Simulation summary

Crystal  Symmetry  Theory  Result
Hf$_{15}$AsO$_{32}$  P1  r2SCAN  D$_{calc}$ 9.77 g/cc; energy above the convex hull of competing phases 26 meV/atom; crystal binding energy relative to isolated atoms 7.56 eV atom⁻¹
Ta$_{2}$N$_{3}$  P$\bar{4}$m2  r2SCAN  D$_{calc}$ 13.14 g/cc; energy above the convex hull of competing phases 43 meV/atom; crystal binding energy relative to isolated atoms 7.30 eV atom⁻¹; total DOS at the Fermi energy 0.20 per eV per atom
orthorhombic perovskite calcium iridate  -  r2SCAN  D$_{calc}$ 8.07 g/cc; energy above the convex hull of competing phases 72 meV/atom; crystal binding energy relative to isolated atoms 5.37 eV atom⁻¹
ReMgN$_{2}$  P6$_{3}$/mmc  r2SCAN  D$_{calc}$ 10.18 g/cc; crystal binding energy relative to isolated atoms 5.14 eV atom⁻¹; total DOS at the Fermi energy 0.66 per eV per atom
Be$_{4}$ZnO$_{5}$  Imm2  r2SCAN  D$_{calc}$ 3.93 g/cc; crystal binding energy relative to isolated atoms 5.73 eV atom⁻¹
ReBaSbO$_{7}$  R$\bar{3}$  r2SCAN  D$_{calc}$ 5.94 g/cc; energy above the convex hull of competing phases 42 meV/atom; crystal binding energy relative to isolated atoms 5.31 eV atom⁻¹
Zn$_{3}$HgO$_{4}$  C2  r²SCAN+rVV10  D$_{calc}$ 7.43 g/cc; energy above the convex hull of competing phases 52 meV/atom; crystal binding energy relative to isolated atoms 3.43 eV atom⁻¹
Nb3Ir2SnO  Fd-3m  r2SCAN  D$_{calc}$ 12.25 g/cc; energy above the convex hull of competing phases 232 meV/atom; crystal binding energy relative to isolated atoms 6.51 eV atom⁻¹; total DOS at the Fermi energy 0.63 per eV per atom
Ti$_{3}$NiS$_{6}$  R3m  PBEsol  D$_{calc}$ 3.82 g/cc; total DOS at the Fermi energy 0.41 per eV per atom
ScGeTe$_{3}$  P2$_{1}$/m  r²SCAN+rVV10  D$_{calc}$ 5.60 g/cc; energy above the convex hull of competing phases 72 meV/atom; crystal binding energy relative to isolated atoms 3.83 eV atom⁻¹; total DOS at the Fermi energy 0.37 per eV per atom
HfTi2N2  Immm  r2SCAN  D$_{calc}$ 8.16 g/cc; energy above the convex hull of competing phases -17 meV/atom; crystal binding energy relative to isolated atoms 6.74 eV atom⁻¹; total DOS at the Fermi energy 0.40 per eV per atom
WCu$_{2}$O$_{4}$  P2/c  r2SCAN  D$_{calc}$ 7.07 g/cc; energy above the convex hull of competing phases 36 meV/atom; crystal binding energy relative to isolated atoms 5.38 eV atom⁻¹